Simulation summary

[DFT (PBEsol)] wurtzite AlN co-doped with Mg (16.7% of cation sites) and Hf (16.7% of cation sites), (0001) film at +1% biaxial strain, one quasi-random Al32Mg8Hf8N48 cell, single domain (remark: not checked against measurements): elastic stiffness coefficient c11 (Voigt notation) = 283 GPa, elastic stiffness coefficient c12 (Voigt notation) = 129 GPa, elastic stiffness coefficient c13 (Voigt notation) = 119 GPa, elastic stiffness coefficient c33 (Voigt notation) = 182 GPa, elastic stiffness coefficient c44 (Voigt notation) = 98 GPa
[HSE06 hybrid DFT] wurtzite AlN co-doped with Ca (12.5% of cation sites) and Ti (12.5% of cation sites), stress-free, one quasi-random Al36Ca6Ti6N48 cell, single domain (remark: not checked against measurements): elastic stiffness coefficient c11 (Voigt notation) = 312 GPa, elastic stiffness coefficient c12 (Voigt notation) = 140 GPa, elastic stiffness coefficient c13 (Voigt notation) = 115 GPa, elastic stiffness coefficient c33 (Voigt notation) = 266 GPa, elastic stiffness coefficient c44 (Voigt notation) = 96 GPa
[DFT (PBEsol)] wurtzite ZnO containing 66.7 at.% magnesium relative to total cations, (0001) film at -2% biaxial strain, one quasi-random Mg32Zn16O48 cell, single domain (remark: not checked against measurements): elastic stiffness coefficient c11 (Voigt notation) = 202 GPa, elastic stiffness coefficient c12 (Voigt notation) = 116 GPa, elastic stiffness coefficient c13 (Voigt notation) = 99 GPa, elastic stiffness coefficient c33 (Voigt notation) = 204 GPa, elastic stiffness coefficient c44 (Voigt notation) = 40 GPa
[DFT (PBEsol)] wurtzite Al0.75Sc0.25N with zirconium substituted on 6.25% of cation sites and a compensating cation-vacancy concentration of 2.08% of cation sites, (0001) film at +3% biaxial strain, one quasi-random Al32Sc12Zr3N48 cell, single domain (remark: not checked against measurements): elastic stiffness coefficient c11 (Voigt notation) = 269 GPa, elastic stiffness coefficient c12 (Voigt notation) = 137 GPa, elastic stiffness coefficient c13 (Voigt notation) = 129 GPa, elastic stiffness coefficient c33 (Voigt notation) = 123 GPa, elastic stiffness coefficient c44 (Voigt notation) = 122 GPa
[HSE06 hybrid DFT] wurtzite Al0.75Sc0.25N with Mg on 8.33% of the cation sites and Ti on 8.33% of the cation sites, stress-free, one quasi-random Al28Sc12Ti4Mg4N48 cell, single domain (remark: not checked against measurements): elastic stiffness coefficient c11 (Voigt notation) = 306 GPa, elastic stiffness coefficient c12 (Voigt notation) = 146 GPa, elastic stiffness coefficient c13 (Voigt notation) = 131 GPa, elastic stiffness coefficient c33 (Voigt notation) = 200 GPa, elastic stiffness coefficient c44 (Voigt notation) = 103 GPa
[DFT (PBEsol)] polar orthorhombic (Pca21) Hf0.5Zr0.5O2, (011) film at 0% biaxial strain, one quasi-random Hf16Zr16O64 cell, single domain, axis 1 the long one and 3 along the polarization as counted from fluorite (remark: not checked against measurements): elastic stiffness coefficient c11 (Voigt notation) = 381 GPa, elastic stiffness coefficient c22 (Voigt notation) = 388 GPa, elastic stiffness coefficient c33 (Voigt notation) = 377 GPa, elastic stiffness coefficient c23 (Voigt notation) = 129 GPa, elastic stiffness coefficient c13 (Voigt notation) = 116 GPa, elastic stiffness coefficient c12 (Voigt notation) = 151 GPa
[r2SCAN meta-GGA] wurtzite AlN co-doped with Zn (4.17% of cation sites) and Ge (4.17% of cation sites), stress-free, one quasi-random Al44Zn2Ge2N48 cell, single domain (remark: not checked against measurements): elastic stiffness coefficient c11 (Voigt notation) = 398 GPa, elastic stiffness coefficient c12 (Voigt notation) = 136 GPa, elastic stiffness coefficient c13 (Voigt notation) = 104 GPa, elastic stiffness coefficient c33 (Voigt notation) = 384 GPa, elastic stiffness coefficient c44 (Voigt notation) = 119 GPa
[r2SCAN+rVV10] wurtzite AlN co-doped with Mg (25% of cation sites) and Ta (12.5% of cation sites), (0001) film at +2% biaxial strain, one quasi-random Al30Mg12Ta6N48 cell, single domain (remark: not checked against measurements): elastic stiffness coefficient c11 (Voigt notation) = 286 GPa, elastic stiffness coefficient c12 (Voigt notation) = 113 GPa, elastic stiffness coefficient c13 (Voigt notation) = 113 GPa, elastic stiffness coefficient c33 (Voigt notation) = 171 GPa, elastic stiffness coefficient c44 (Voigt notation) = 106 GPa
[r2SCAN meta-GGA] polar o-ZrO2 with 6.25% of the cations replaced by Ti, (001) film at -1% biaxial strain, one quasi-random Zr30Ti2O64 cell, single domain, axis 1 the long one and 3 along the polarization as counted from fluorite (remark: not checked against measurements): elastic stiffness coefficient c11 (Voigt notation) = 345 GPa, elastic stiffness coefficient c22 (Voigt notation) = 377 GPa, elastic stiffness coefficient c33 (Voigt notation) = 381 GPa, elastic stiffness coefficient c23 (Voigt notation) = 122 GPa, elastic stiffness coefficient c13 (Voigt notation) = 90 GPa, elastic stiffness coefficient c12 (Voigt notation) = 133 GPa
[HSE06 hybrid DFT] wurtzite Al0.67Sc0.33N in which Be replaces 12.5% of the cations and 4.17% of the N sites are left vacant for charge compensation, stress-free, one quasi-random Al26Sc16Be6N46 cell, single domain (remark: not checked against measurements): elastic stiffness coefficient c11 (Voigt notation) = 274 GPa, elastic stiffness coefficient c12 (Voigt notation) = 139 GPa, elastic stiffness coefficient c13 (Voigt notation) = 121 GPa, elastic stiffness coefficient c33 (Voigt notation) = 174 GPa, elastic stiffness coefficient c44 (Voigt notation) = 99 GPa
[DFT-LDA] wurtzite AlN with B on 25% of the cation sites, with the dopants filling adjacent basal planes in turn, stress-free, Al36B12N48 cell, single domain (remark: not checked against measurements): elastic stiffness coefficient c11 (Voigt notation) = 345 GPa, elastic stiffness coefficient c12 (Voigt notation) = 118 GPa, elastic stiffness coefficient c13 (Voigt notation) = 121 GPa, elastic stiffness coefficient c33 (Voigt notation) = 406 GPa, elastic stiffness coefficient c44 (Voigt notation) = 107 GPa
[HSE06 hybrid DFT] wurtzite AlN co-doped with Be (16.7% of cation sites) and Zr (16.7% of cation sites), stress-free, one quasi-random Al32Be8Zr8N48 cell, single domain (remark: not checked against measurements): elastic stiffness coefficient c11 (Voigt notation) = 302 GPa, elastic stiffness coefficient c12 (Voigt notation) = 136 GPa, elastic stiffness coefficient c13 (Voigt notation) = 128 GPa, elastic stiffness coefficient c33 (Voigt notation) = 267 GPa, elastic stiffness coefficient c44 (Voigt notation) = 108 GPa
[r2SCAN+rVV10] wurtzite Al0.67Sc0.33N with Gd on 16.7% of the cation sites, stress-free, one quasi-random Al24Sc16Gd8N48 cell, single domain (remark: not checked against measurements): elastic stiffness coefficient c11 (Voigt notation) = 248 GPa, elastic stiffness coefficient c12 (Voigt notation) = 145 GPa, elastic stiffness coefficient c13 (Voigt notation) = 128 GPa, elastic stiffness coefficient c33 (Voigt notation) = 179 GPa, elastic stiffness coefficient c44 (Voigt notation) = 89 GPa
[DFT-LDA] wurtzite GaN with Sc on 8.33% of the cation sites, (0001) film at -2% biaxial strain, one quasi-random Ga44Sc4N48 cell, single domain (remark: not checked against measurements): elastic stiffness coefficient c11 (Voigt notation) = 368 GPa, elastic stiffness coefficient c12 (Voigt notation) = 168 GPa, elastic stiffness coefficient c13 (Voigt notation) = 122 GPa, elastic stiffness coefficient c33 (Voigt notation) = 404 GPa, elastic stiffness coefficient c44 (Voigt notation) = 83 GPa
[DFT (PBEsol)] wurtzite AlN with hafnium substituted on 12.5% of cation sites and a compensating cation-vacancy concentration of 4.17% of cation sites, stress-free, one quasi-random Al40Hf6N48 cell, single domain (remark: not checked against measurements): elastic stiffness coefficient c11 (Voigt notation) = 316 GPa, elastic stiffness coefficient c12 (Voigt notation) = 137 GPa, elastic stiffness coefficient c13 (Voigt notation) = 112 GPa, elastic stiffness coefficient c33 (Voigt notation) = 235 GPa, elastic stiffness coefficient c44 (Voigt notation) = 99 GPa
[r2SCAN meta-GGA] wurtzite AlN co-doped with Ca (16.7% of cation sites) and Hf (16.7% of cation sites), (0001) film at -2% biaxial strain, one quasi-random Al32Ca8Hf8N48 cell, single domain (remark: not checked against measurements): elastic stiffness coefficient c11 (Voigt notation) = 286 GPa, elastic stiffness coefficient c12 (Voigt notation) = 139 GPa, elastic stiffness coefficient c13 (Voigt notation) = 120 GPa, elastic stiffness coefficient c33 (Voigt notation) = 265 GPa, elastic stiffness coefficient c44 (Voigt notation) = 71 GPa